Simulation summary

NiSi (Pnma), Pd migration by the vacancy mechanism, on Si's site, paired with a vacancy of Si, axes b < a < c by DFT-r2SCAN (remark: not checked against measurements; may not be converged with the cell's size; the host rearranges differently round the pair and the lone vacancy) -> Eb(solute–vacancy), with Eb > 0 for attraction -0.03 eV
amorphous In-Ga oxide (In:Ga = 2:1), In atom (with a share of the trapped electrons; neighbours O at 2.16, 2.16, 2.22 and 2.24 Å; nearest metal Ga at 2.92 Å; 2.13 Å from the defect) at an O vacancy (charge 0; the missing O was bonded to 1 In and 2 Ga; nearest metals Ga at 2.0 Å, In at 2.1 Å, Ga at 2.3 Å, In at 2.4 Å and In at 3.2 Å) by r²SCAN ΔSCF (remark: not checked against measurements; a learned potential made the glass) -> core-electron binding energy shift ΔCEBE of In 3d from the In mean in the defect-free film -0.24 eV
amorphous phase of In-Ga-Zn-O with 2:3:1 cation stoichiometry, Ga atom (with a share of the trapped electrons; neighbours O at 1.88, 1.89, 1.96 and 2.02 Å; nearest metal In at 2.63 Å; 1.99 Å from the defect) at an O vacancy (charge 0; the missing O was bonded to 1 In and 2 Ga; nearest metals In at 1.4 Å, Ga at 2.0 Å, Ga at 2.5 Å, Zn at 3.5 Å and Ga at 3.5 Å) by DFT-r2SCAN (remark: not checked against measurements; a learned potential made the glass; with the core hole its sign may differ) -> initial-state Ga 1s binding energy relative to the average for gallium in the defect-free film -0.10 eV, Ga 1s binding energy shift without final-state effects, relative to the same atom in the absence of the defect 0.37 eV
Y5Pd2In4 (Pbam), r2SCAN structure, axes c < a < b by r²SCAN + Boltzmann transport with a constant relaxation time (remark: this method missed its lab check on Hall coefficients for a constant mean free path; a component's sign depends on the scattering that is assumed; so anisotropic that a polycrystal's value can lie far from the mean) -> low-field ordinary Hall constant at 295 K for a field applied along the a direction (positive if hole-like) -3.99 ×10⁻¹⁰ m³/C, ordinary RH at 295 K (H ∥ b, low-field limit, negative if electron-like) 1.93 ×10⁻¹⁰ m³/C, 295 K low-field ordinary Hall coefficient (B along c, electrons negative, holes positive) 2.01 ×10⁻¹⁰ m³/C, ordinary Hall coefficient R0 in the weak-field limit at 295 K, averaged over directions (negative for electron-like carriers) -0.016 ×10⁻¹⁰ m³/C
intermediate in the gas-phase formation of RhH(CH2CHCH2)2 and Al(CH2CHCH2)(CH3)2 from Rh(CH2CHCH2)3 and AlH(CH3)2 via ligand exchange, singlet, with both the old and the new bonds by ωB97M-V//ωB97X-D3(BJ) (remark: not checked against measurements) -> 298 K enthalpy referenced to the isolated reactants -93.7 kJ mol⁻¹
aqueous [Ag(NH2OH)(H2O)2]⁺ ion, trigonal planar, singlet, ligand bound by 1 amine N, protonated at O on N; ligand, in any protonation state: hydroxylamine by B3LYP-D4/C-PCM with 12 explicit outer waters -> mean length of the Ag–N bonds to the ligand's amine donors 2.214 Å, mean Ag–O(H2O) bond length 2.357 Å, nHB donated to outer-shell waters 6, number of hydrogen bonds donated to the solute by outer-shell water molecules 3
low-density amorphous structure of InGaZnO4 at 5.53 grams per cubic centimetre, Zn atom (bonded to 4 O at 1.89 to 2.16 Å), defect-free, quenched sample 4 by LAK on r²SCAN geometries (remark: such values missed their lab check; a learned potential made the glass) -> C_Q (e²qQ/h) of ⁶⁷Zn 39.8 MHz
Ruddlesden-Popper Sr2TiO4 in which La occupies 1 of the Sr sites and Al occupies 1 of the Ti sites in each 4-formula-unit cell, lowest arrangement found, stress-free, space group Pmm2 by r²SCAN+rVV10 (remark: not checked against measurements) -> normalised weight w_O at the valence band edge 0.95, proportion of the conduction band edge derived from titanium states 0.95
amorphous SiO2 with 4.1 Si-CH3 per nm², butanethiol adsorbed, 1.45 nm² cell by transition-state theory on r²SCAN+rVV10 (remark: not checked against measurements; one patch of a glass that a learned potential made; the slab may have a lower form) -> Arrhenius E_des for intact molecular desorption at 250 °C 0.46 eV, log10 of the pre-exponential for desorption of the adsorbed molecule without reaction, in s⁻¹, at 250 °C 16.8, log10(k_des/s⁻¹) for molecular desorption at 150 °C 11.3, log10(k_des/s⁻¹) for molecular desorption at 250 °C 12.3, log10(k_des/s⁻¹) for molecular desorption at 350 °C 13.0
H-covered Si(110) with one adatom bound to each topmost Si, etch step (*Si)(*SiH)SiF2 + HF(g) + NH3(g) → (*SiH)SiF3 + *SiH + NH3(g) (HF breaking the Si-Si back bond, with NH3 as the proton's relay; once the site has reacted with 1 HF), 1.25 nm² cell by RPBE//r²SCAN+rVV10 (remark: not checked against measurements) -> co-adsorption energy of the two reactant molecules (negative if bound) -0.48 eV, ΔE (separated reactants → separated products) -1.86 eV, energy of reaction from infinitely separated reactants to surface-bound products prior to desorption -1.60 eV, E_des of the gaseous product -0.25 eV
the aqueous equilibrium [TaF2(OH)4]⁻ + HF ⇌ [TaOF3(OH)(H2O)]⁻ + H2O by ωB97M-V/SMD//B3LYP-D4 with 12 explicit outer waters (remark: not checked against measurements, and ωB97M-V/SMD's mean absolute error on binding constants is 1.8 log units) -> common logarithm of the reaction equilibrium constant at 25 °C 8.9, standard Gibbs free energy change for the reaction at 25 °C -50.5 kJ mol⁻¹
the gas-phase reaction B(OtBu)3 + H2S → B(OtBu)2(SH) + tBuOH by transition-state theory on r²SCAN-D4//PBE0-D3(BJ) (remark: not checked against measurements; the barrier from the reactants' complex may be much higher) -> log10 of the pseudo-first-order rate coefficient (s⁻¹) at 200 °C under 100 Pa of the co-reactant -9.6, log10 of the pseudo-first-order rate coefficient (s⁻¹) at 300 °C under 100 Pa of the co-reactant -7.6, log10 of the pseudo-first-order rate coefficient (s⁻¹) at 400 °C under 100 Pa of the co-reactant -6.1